At the MS2 level, InSbO4 (space group P3_121, No. 152) (remark: doubtful) shows a hole conductivity effective mass (directional harmonic mean) of 7.426 m_e.

According to PBE+D3(BJ), InGa3Se4 (space group P3m1) (-1.5% biaxial strain in the (0001) plane, other dimensions held) has a hole conductivity effective mass (directional harmonic mean) of 0.208 m_e, a strain energy per atom of 4.283 meV atom⁻¹ and a direction-averaged in-plane stress σ_ip (positive for tension) of -1.728 GPa.

At the vdW-DF-cx level, SnSiO4 (space group Cmmm, No. 65) (on the lattice of GeSiO4) shows a hole conductivity effective mass (directional harmonic mean) of 1.259 m_e.

At the PBE level, ScCu3In2O6 (space group C2/m, No. 12) (-2.25% uniaxial strain along [100]) (remark: doubtful) shows a hole conductivity effective mass (directional harmonic mean) of 3.210 m_e.

According to PBEsol, a two-dimensional (2D) nanosheet of W2Se3S (+1.2% biaxial strain in its plane) has a hole conductivity effective mass (directional harmonic mean) of 0.425 m_e.

At the PBEsol level, SnSi2O6 (space group C2, No. 5) (-2.25% biaxial strain in the (001) plane) (remark: doubtful) shows a hole conductivity effective mass (directional harmonic mean) of 3.175 m_e.

At the LDA (VWN) level, Cu2ClI (space group P3m1, No. 156) shows a hole conductivity effective mass (directional harmonic mean) of 0.393 m_e.

According to mBJ, ZrTiO4 (space group P-4m2, No. 115) (remark: doubtful) has a hole conductivity effective mass (directional harmonic mean) of 1.512 m_e.

At the PBEsol level, GaAlN2 (space group Pmn21) (+3% biaxial strain in the (100) plane, other dimensions held) shows a hole conductivity effective mass (directional harmonic mean) of 0.542 m_e, a strain energy per atom of 26.84 meV atom⁻¹ and a direction-averaged in-plane stress σ_ip (positive for tension) of 12.53 GPa.

According to PBEsol, Mg2InAl3O8 (space group Cm) (-2.4% biaxial strain in the (100) plane) (remark: doubtful) has a hole conductivity effective mass (directional harmonic mean) of 3.944 m_e.

At the PBE+D3(BJ) level, In3GaSe2S2 (space group P3m1) (+1.5% biaxial strain in the (0001) plane) shows a hole conductivity effective mass (directional harmonic mean) of 0.136 m_e, a strain energy per atom of 3.103 meV atom⁻¹ and a direction-averaged in-plane stress σ_ip (positive for tension) of 1.256 GPa.

According to PBE+D3(BJ), In3GaSe3S (space group P3m1) (-1.5% biaxial strain in the (0001) plane) has a hole conductivity effective mass (directional harmonic mean) of 0.218 m_e, a strain energy per atom of 3.358 meV atom⁻¹ and a direction-averaged in-plane stress σ_ip (positive for tension) of -1.348 GPa.

At the GFN1-xTB (tight binding) level, LiAg3I4 (space group C2/m) (remark: doubtful) shows a hole conductivity effective mass (directional harmonic mean) of 0.475 m_e.

At the r2SCAN level, Ga4AlNP4 (space group R3m, No. 160) shows a hole conductivity effective mass (directional harmonic mean) of 0.269 m_e.

According to PBE, GeSi3O8 (space group Immm, No. 71) (+1.5% shear strain between [010] and [001]) has a hole conductivity effective mass (directional harmonic mean) of 1.327 m_e, a strain energy per atom of 0.546 meV atom⁻¹ and a shear stress τ of 1.363 GPa.

According to PBEsol, MgCdHF3 (space group Cmcm, No. 63) (remark: doubtful) has a hole conductivity effective mass (directional harmonic mean) of 2.291 m_e.

At the PBEsol level, Zn5SSe4 (space group R3m, No. 160) (-0.5% biaxial strain in the (0001) plane) shows a hole conductivity effective mass (directional harmonic mean) of 0.252 m_e and a strain energy per atom of 0.702 meV atom⁻¹.

At the r2SCAN level, SrBi2Ta2O9 (space group I4/mmm, No. 139) (-3% biaxial strain in the (001) plane, other dimensions held) shows a hole conductivity effective mass (directional harmonic mean) of 1.640 m_e, a strain energy per atom of 37.21 meV atom⁻¹ and a direction-averaged in-plane stress σ_ip (positive for tension) of -15.23 GPa.

At the GFN1-xTB (tight binding) level, GeSi2N4 (space group Pm, No. 6) (+0.75% biaxial strain in the (100) plane) shows a hole conductivity effective mass (directional harmonic mean) of 1.936 m_e, a strain energy per atom of 1.175 meV atom⁻¹ and a direction-averaged in-plane stress σ_ip (positive for tension) of 2.188 GPa.

At the r2SCAN level, Cd4S3Se (space group P3m1, No. 156) shows a hole conductivity effective mass (directional harmonic mean) of 0.381 m_e.

At the PBE+D3(BJ) level, Cd2ZnCl6 (space group C2/m, No. 12) (-0.8% biaxial strain in the (010) plane) (remark: doubtful) shows a hole conductivity effective mass (directional harmonic mean) of 2.304 m_e.

At the RPBE level, InP (+2.4% biaxial strain in the (001) plane, other dimensions held) shows a hole conductivity effective mass (directional harmonic mean) of 0.097 m_e. Measurements on unstrained InP (F-43m) find a hole mass of 0.56 m_e (300 K).

At the r2SCAN level, ScGaO3 (space group Pm-3m, No. 221) shows a hole conductivity effective mass (directional harmonic mean) of 0.710 m_e, a Hill-averaged shear modulus G_H of 101.0 GPa, a Hill-averaged Young's modulus of 261.0 GPa, an elastic constant C11 of 392.1 GPa and an elastic constant C12 of 117.5 GPa.

At the LAK level, AlInO3 (space group R3c, No. 161) shows a hole conductivity effective mass (directional harmonic mean) of 2.901 m_e.